CoGeMoSe₆ [P1] | r2SCAN+rVV10 | theoretical density 5.72 g/cm3 | E_hull (compound itself excluded from the hull) 58 meV/atom | cohesive energy of the solid 3.89 eV atom⁻¹ | N(EF) 0.23 per eV per atom
Sr₂CoO₃Cl [Cmme] | r2SCAN+U+rVV10 | theoretical density 4.90 g/cm3 | E_hull (compound itself excluded from the hull) 9 meV/atom
TiMn₂ Laves phase | r2SCAN meta-GGA | theoretical density 6.16 g/cm3 | E_hull (compound itself excluded from the hull) -46 meV/atom | cohesive energy of the solid 3.85 eV atom⁻¹ | N(EF) 0.56 per eV per atom
LiBC [P-6m2] | r2SCAN meta-GGA | theoretical density 2.15 g/cm3 | E_hull (compound itself excluded from the hull) 18 meV/atom | cohesive energy of the solid 5.56 eV atom⁻¹ | N(EF) 0.04 per eV per atom
YCuNiS₄ [P1̄] | r2SCAN+rVV10 | theoretical density 4.19 g/cm3 | E_hull (compound itself excluded from the hull) 69 meV/atom | cohesive energy of the solid 4.73 eV atom⁻¹
SrAgAl [Pnma] | r2SCAN meta-GGA | theoretical density 4.99 g/cm3 | E_hull (compound itself excluded from the hull) 25 meV/atom | cohesive energy of the solid 3.02 eV atom⁻¹ | N(EF) 0.35 per eV per atom
chalcopyrite CuAlTe₂ | r2SCAN meta-GGA | theoretical density 5.24 g/cm3 | E_hull (compound itself excluded from the hull) -35 meV/atom | cohesive energy of the solid 3.43 eV atom⁻¹ [lab value: density = 5.5 g/cm³ (chalcopyrite)]
Pt₃RhO₅ [P2/m] | r2SCAN meta-GGA | theoretical density 11.89 g/cm3 | E_hull (compound itself excluded from the hull) 78 meV/atom | cohesive energy of the solid 4.65 eV atom⁻¹ | N(EF) 0.34 per eV per atom
Ba₂RuO₆ [P2₁/c] | r2SCAN meta-GGA | theoretical density 5.76 g/cm3 | E_hull (compound itself excluded from the hull) 5 meV/atom | cohesive energy of the solid 4.97 eV atom⁻¹ | N(EF) 0.38 per eV per atom
Zn₃AlCrN₄ [Pmn2₁] | r2SCAN meta-GGA | theoretical density 5.25 g/cm3 | E_hull (compound itself excluded from the hull) 76 meV/atom | cohesive energy of the solid 3.92 eV atom⁻¹ | N(EF) 0.13 per eV per atom
Cr(NH₃)₄O(OH)·2H₂O [Cm] | r2SCAN+rVV10 | theoretical density 1.59 g/cm3 | E_hull (compound itself excluded from the hull) 49 meV/atom | cohesive energy of the solid 3.58 eV atom⁻¹
Th₂IrTe [P6₃/mmc] | r2SCAN+rVV10 | theoretical density 11.14 g/cm3 | cohesive energy of the solid 6.96 eV atom⁻¹ | N(EF) 0.756 per eV per atom
Cr₂SnO₅ [Pnna] | r2SCAN+U+rVV10 | theoretical density 5.94 g/cm3 | E_hull (compound itself excluded from the hull) 120 meV/atom
GdBrCl [R3m] | r2SCAN+rVV10 | theoretical density 5.42 g/cm3 | E_hull (compound itself excluded from the hull) 4 meV/atom | cohesive energy of the solid 4.56 eV atom⁻¹
ZrSi6 [Cmcm] | r2SCAN meta-GGA | theoretical density 3.18 g/cm3 | E_hull (compound itself excluded from the hull) 151 meV/atom | cohesive energy of the solid 4.94 eV atom⁻¹ | N(EF) 0.27 per eV per atom
Ag₂CoGe₂Te₅ [Cm] | r2SCAN meta-GGA | theoretical density 6.66 g/cm3 | E_hull (compound itself excluded from the hull) 22 meV/atom | cohesive energy of the solid 3.05 eV atom⁻¹ | N(EF) 0.28 per eV per atom
SnGeO₄ [P2/c] | r2SCAN+rVV10 | theoretical density 6.82 g/cm3 | E_hull (compound itself excluded from the hull) 31 meV/atom | cohesive energy of the solid 5.05 eV atom⁻¹
BaCaPd₂O₅ [P2₁/m] | r2SCAN meta-GGA | theoretical density 6.41 g/cm3 | E_hull (compound itself excluded from the hull) 125 meV/atom | cohesive energy of the solid 4.62 eV atom⁻¹
NiZrN2 [P4/mmm] | r2SCAN meta-GGA | theoretical density 6.86 g/cm3 | cohesive energy of the solid 5.91 eV atom⁻¹ | N(EF) 0.237 per eV per atom
Sr₂OsC₂ [P3̄m1] | r2SCAN meta-GGA | theoretical density 6.06 g/cm3 | cohesive energy of the solid 5.43 eV atom⁻¹ | N(EF) 0.148 per eV per atom
CuPd2F6 [P21/c] | r2SCAN meta-GGA | theoretical density 5.53 g/cm3 | E_hull (compound itself excluded from the hull) 38 meV/atom | cohesive energy of the solid 3.44 eV atom⁻¹
NiCoMoS4 [R3m] | r2SCAN+rVV10 | theoretical density 5.24 g/cm3 | cohesive energy of the solid 4.69 eV atom⁻¹ | N(EF) 0.467 per eV per atom
In₂Ge₂S₃ [R3̄m] | r2SCAN+rVV10 | theoretical density 4.68 g/cm3 | E_hull (compound itself excluded from the hull) 42 meV/atom | cohesive energy of the solid 3.74 eV atom⁻¹ | N(EF) 0.03 per eV per atom
Cu₃SF [P6̄2c] | r2SCAN+rVV10 | theoretical density 5.70 g/cm3 | cohesive energy of the solid 3.88 eV atom⁻¹
LuY₅Cu₆Ge₆ [R3], non-spin-polarized | r2SCAN+rVV10 | theoretical density 7.15 g/cm3 | cohesive energy of the solid 4.96 eV atom⁻¹ | N(EF) 0.172 per eV per atom
ZnNi₃O₄ [Cmmm] | r2SCAN+U | theoretical density 6.82 g/cm3 | E_hull (compound itself excluded from the hull) 33 meV/atom
LaCu₃O₆ [I4₁/a] | r2SCAN meta-GGA | theoretical density 5.73 g/cm3 | E_hull (compound itself excluded from the hull) 56 meV/atom | cohesive energy of the solid 4.66 eV atom⁻¹
CoRhGe [Cmcm] | r2SCAN meta-GGA | theoretical density 9.92 g/cm3 | E_hull (compound itself excluded from the hull) 112 meV/atom | cohesive energy of the solid 4.94 eV atom⁻¹ | N(EF) 0.56 per eV per atom
RbBa3SrFe4TaO13 [P63mc] | r2SCAN meta-GGA | theoretical density 5.68 g/cm3 | cohesive energy of the solid 5.62 eV atom⁻¹
Ni₂SbTe₆ [C2/m], non-spin-polarized | r2SCAN+rVV10 | theoretical density 7.26 g/cm3 | cohesive energy of the solid 3.22 eV atom⁻¹ | N(EF) 0.381 per eV per atom
Ga5Ge3 [C2/m] | r2SCAN meta-GGA | theoretical density 5.48 g/cm3 | E_hull (compound itself excluded from the hull) 41 meV/atom | cohesive energy of the solid 3.19 eV atom⁻¹ | N(EF) 0.19 per eV per atom
TiV₃Co₂AlB₁₂ [Imm2] | r2SCAN meta-GGA | theoretical density 5.25 g/cm3 | E_hull (compound itself excluded from the hull) 33 meV/atom | cohesive energy of the solid 6.18 eV atom⁻¹ | N(EF) 0.28 per eV per atom